Computed values

Task: estimate the r²SCAN+U+rVV10 result for MgTiF6 (R-3).
Answer: magnetic moment per atom 0.00 μB per atom

Task: estimate the Boltzmann equation in r²SCAN+rVV10, with Hg's mass set to 112.4 result for Hg2GeSe4 (I-4) (temperature: 300, mass of: Hg, mass: 112.4).
Answer: Tr(κph)/3 at T = 300 K from the phonon Boltzmann equation at the r2SCAN level, with one atomic species assigned a different mass 1.44 W/(m·K), largest principal value of the r2SCAN BTE lattice thermal conductivity tensor at 300 K with the mass of one element artificially altered 1.62 W/(m·K), r2SCAN BTE phonon thermal conductivity κph in the direction of poorest heat conduction at 300 K, with one element assigned a different mass 1.09 W/(m·K), ratio of κph along the most conductive direction to that along the least conductive at 300 K with one element assigned a different mass (Boltzmann transport, r²SCAN meta-GGA) 1.49, orientationally averaged lattice thermal conductivity κl at 300 K with monoisotopic elements and mass substitution on one species (Peierls–Boltzmann equation, r2SCAN) 1.46 W/(m·K) and mean phonon Γ/ω at 300 K (r2SCAN BTE, atomic mass of one species altered) 3.22 %

Task: estimate the r2SCAN meta-GGA result for Zr2N2Se (P63/mmc).
Answer: average volume per atom 15.3 Å3/atom

Q: What does r²SCAN+rVV10 give for the (31-1) face of AlICl2 (C2/m) (remark: perhaps lowered by a distortion)?
A: The specific surface energy is 0.11 J m⁻².